formula & symmetry & functional & hole mass (at 10° from the normal to the ac plane) [m_e] & hole mass (at 18° from the normal to the ab plane) [m_e] & hole mass (at 18° from a) [m_e] \\
\hline
MgMn$_{2}$(PO$_{4}$)$_{2}$ & No. 1 & r²SCAN+U & 7.0 & 12 & 15 \\